crystal, symmetry, case, method, long-wave refractive index by independent particles, long-wave birefringence by independent particles, lab value
Sr2Ti3O8, "C2/m, no. 12", "gap: HSE06, wavelength: 589, thickness: 500", "r2SCAN with independent particles and HSE06's gap, at long wavelengths", 2.03, 0.123, -
KSbB2O6, "Cc, no. 9", "gap: HSE06, wavelength: 589, thickness: 500", "r2SCAN with independent particles and HSE06's gap, at long wavelengths", 1.67, 0.082, -
wolframite-type MnMoO4, -, "gap: HSE06, wavelength: 365, thickness: 500", "r2SCAN+U with independent particles and HSE06's gap, at long wavelengths", 2.48, 0.273, "MnMoO4 (C2/m): refractive index 2.11 (mean index, strongly birefringent)"
V3MoO6, "R3, no. 146", "gap: own, wavelength: 589, thickness: 50", "r2SCAN with independent particles and r2SCAN's gap, at long wavelengths", 4.96, 2.522, -
AgIn5Te8, P-42m, "gap: HSE06, wavelength: 589, thickness: 500", "r2SCAN+rVV10 with independent particles and HSE06's gap, at long wavelengths", 3.02, 0.048, -
Cu2AlBSe4, "I-4, no. 82", "gap: own, wavelength: 589, thickness: 500", "r2SCAN with independent particles and r2SCANh's gap, at long wavelengths", 2.674, 0.013, -
Cs2RuO4, "Pnma, no. 62", "gap: HSE06, wavelength: 589, thickness: 200", "r2SCAN with independent particles and HSE06's gap, at long wavelengths", 1.85, 0.030, -
Pb2Pa2O7, Cmmm, "gap: HSE06, wavelength: 589, thickness: 500", "r2SCAN with independent particles and HSE06's gap, at long wavelengths", 2.28, 0.133, -
chalcopyrite ZnSnP2, "I-42d, no. 122", "gap: HSE06, wavelength: 589, thickness: 500", "r2SCAN+rVV10 with independent particles and HSE06's gap, at long wavelengths", 3.15, 0.022, -
cubic spinel ZnIn2O4, -, "gap: own, wavelength: 589, thickness: 500", "r2SCAN+rVV10 with independent particles and r2SCAN+rVV10's gap, at long wavelengths", 2.06, 0.000, -
PtCrSbO6, "P21, no. 4", "gap: own, wavelength: 589, thickness: 50", "r2SCAN+U with independent particles and r2SCAN+U's gap, at long wavelengths", 2.53, 0.187, -
alpha-Li3BN2, -, "gap: HSE06, wavelength: 589, thickness: 500", "r2SCAN with independent particles and HSE06's gap, at long wavelengths", 1.92, 0.112, -
Cu2HgSiSeS3, "Cm, no. 8", "gap: own, wavelength: 589, thickness: 500", "r2SCAN with independent particles and r2SCANh's gap, at long wavelengths", 2.801, 0.117, -
AgIrF7, Pnma, "gap: own, wavelength: 589, thickness: 500", "r2SCAN with independent particles and r2SCAN0's gap, at long wavelengths", 1.91, 0.401, -
ZnTe, F-43m, "gap: G0W0, wavelength: 589, thickness: 100", "r2SCAN with independent particles and G0W0's gap, at long wavelengths", 2.65, 0.000, "refractive index 2.99 (cubic, at 633 nm)"
Ruddlesden-Popper Ba2PbO4, I4/mmm, "gap: HSE06, wavelength: 589, thickness: 500", "r2SCAN with independent particles and HSE06's gap, at long wavelengths", 2.095, 0.083, -
Mg3CdSe4, "P-43m, no. 215", "gap: HSE06, wavelength: 589, thickness: 500", "r2SCAN+rVV10 with independent particles and HSE06's gap, at long wavelengths", 2.17, 0.000, -
K2PbO3, "Cmc21, no. 36", "gap: own, wavelength: 589, thickness: 500", "r2SCAN with independent particles and r2SCANh's gap, at long wavelengths", 1.88, 0.087, -
Mg4Te3Se, "Pmn21, no. 31", "gap: G0W0, wavelength: 589, thickness: 30", "r2SCAN with independent particles and G0W0's gap, at long wavelengths", 2.12, 0.016, -